First-principles data

With r2SCAN+rVV10, we obtain for hafnium barium titanium oxide glass (Ba/(Hf+Ba+Ti) = 0.4, Ti/(Hf+Ba+Ti) = 0.09) (remark: a learned potential made the glass) a volumetric mass density of 6.973 g/cm³, a Young's modulus of 78.1 GPa, a ⟨CN_cation⟩ of 6.35, an average bond length of 2.387 angstrom and a formation energy per atom (E<sub>form</sub>) of -3.53 eV per atom.
With DFT-r2SCAN, we obtain for amorphous In43Zn30Ge14Sn13 oxide (remark: a learned potential made the glass) an ε<sub>s</sub> of 13.6.
With r2SCAN with HSE06's shift, we obtain for amorphous As17Ge5Se78 (remark: a learned potential made the glass; this method failed a lab check: Tauc gap, between like materials) a theoretical Tauc gap of 1.61 eV.
Calculations on SiSrYAlON glass (24.5 at.% Si, 8.2 at.% Sr, 3.5 at.% Y, 2.7 at.% Al, 50.8 at.% O and 10.4 at.% N) with DFT-r2SCAN (remark: a learned potential made the glass) yield an ε<sub>s</sub> of 8.24.
With DFT-r2SCAN, we obtain for amorphous Hf66Si22Ta12 oxide (remark: a learned potential made the glass) an ε<sub>s</sub> of 14.8.
Calculations on SiLaAlON glass (23 at.% Si, 12.8 at.% La, 1.9 at.% Al, 50.4 at.% O and 11.8 at.% N) with DFT-r2SCAN (remark: a learned potential made the glass) yield an ε<sub>s</sub> of 12.4.
Calculations on non-crystalline Fe-Ta-B (19 at.% Ta and 15 at.% B, balance Fe) with DFT-r2SCAN (remark: a learned potential made the glass) yield a volumetric mass density of 10.04 g/cm³, a ⟨CN⟩ of 12.2, an average bond length of 2.575 angstrom and a formation energy per atom (E<sub>form</sub>) of 0.0611 eV per atom.
With r2SCAN with HSE06's shift, we obtain for Se-Ge-Sb-S glass (27 at.% Ge, 26 at.% Sb and 19 at.% S, balance Se) (remark: a learned potential made the glass; this method failed a lab check: Tauc gap, between like materials) a theoretical Tauc gap of 0.824 eV.
With r2SCAN+rVV10, we obtain for hafnium niobium germanium oxide glass (Nb/(Hf+Nb+Ge) = 0.26, Ge/(Hf+Nb+Ge) = 0.15) (remark: a learned potential made the glass) a volumetric mass density of 7.290 g/cm³, a Young's modulus of 112 GPa, a ⟨CN_cation⟩ of 5.97, an average bond length of 2.043 angstrom and a formation energy per atom (E<sub>form</sub>) of -3.18 eV per atom.
Calculations on (In<sub>0.95</sub>Ga<sub>0.05</sub>)<sub>2</sub>O<sub>3</sub> glass with r2SCAN with HSE06's shift (remark: a learned potential made the glass) yield an index of refraction (n) for 633 nm light of 2.148.
Calculations on Te-S-Ge glass (39 at.% S and 21 at.% Ge, balance Te) with r2SCAN with HSE06's shift (remark: a learned potential made the glass; this method failed a lab check: Tauc gap, between like materials) yield a theoretical Tauc gap of 0.986 eV.
Calculations on silicon sodium oxide glass (Si<sub>0.79</sub>Na<sub>0.21</sub>O<sub>1.685</sub>) with DFT-r2SCAN (remark: a learned potential made the glass) yield an ε<sub>s</sub> of 5.12.